Simulation summary

* AlInO3 [C2/m]: DFT (r2SCAN) B_0 163 GPa
* TiV2O7 [Pa-3]: DFT (r2SCAN) B_0 68 GPa
* Ba3SbTe [P3m1]: r2SCAN+rVV10 B_0 11 GPa
* Ba4Nb14O23 [Cmmm]: DFT (r2SCAN) B_0 181 GPa
* ordered Mg0.2Zn0.8Se [I-4m2]: r2SCAN+rVV10 B_0 64 GPa
* FInRa2Sb2 [P212121]: r2SCAN+rVV10 B_0 35 GPa
* Ba2GaNbO6 [Fm-3m]: DFT (r2SCAN) B_0 169 GPa
* BaGaN3TaY [P21/m]: DFT (r2SCAN) B_0 91 GPa
* Al23GdO48Si5Ti [Pm]: DFT (r2SCAN) B_0 197 GPa
* Au2Ir4NaSc5 [P4/mmm]: DFT (PBEsol) B_0 111 GPa
* Ca3In2S4 [P-3m1]: r2SCAN+rVV10 B_0 50 GPa
* B4H2N4O7Si4 [P-1]: DFT (r2SCAN) B_0 42 GPa